Computed values

Task: estimate the PBEsol result for the strontium copper oxide SrCu2O3 [Pmmn].
Answer: density of states within about 0.4 eV of the Fermi level 0.307 states/eV per atom

Task: estimate the r2SCAN result for the titanium molybdenum nitride TiMoN2 [P-3m1].
Answer: density of states within about 0.4 eV of the Fermi level 0.351 states/eV per atom

Task: estimate the r2SCAN result for Ba substituting for Sr in SrAl4 [I4/mmm] (1 in 5).
Answer: density of states within about 0.4 eV of the Fermi level 0.251 states/eV per atom

Task: estimate the PBEsol result for Ru [Fm-3m] (remark: doubtful: the k-mesh, or the interpolation on it, may be too coarse).
Answer: density of states within about 0.4 eV of the Fermi level 1.008 states/eV per atom

Q: What does SCAN give for a neutral silicon antisite on the platinum site in hafnium platinum silicide HfPtSi2 [Pmc21] (32-atom host supercell)?
A: The density of states within about 0.4 eV of the Fermi level is 0.454 states/eV per atom.

Q: What does r²SCAN+D3(BJ) give for the hafnium titanium nitride HfTi4N5 [R-3m]?
A: The density of states within about 0.4 eV of the Fermi level is 0.379 states/eV per atom.

Task: estimate the LDA result for Sb substituting for Si in Ti2SiGe [Pmma] (25% Sb).
Answer: density of states within about 0.4 eV of the Fermi level 0.722 states/eV per atom

Q: What does r2SCAN give for a boron-on-nitrogen substitution in zirconium molybdenum nitride ZrMoN2 [P-6m2] (1 out of 18)?
A: The density of states within about 0.4 eV of the Fermi level is 0.460 states/eV per atom.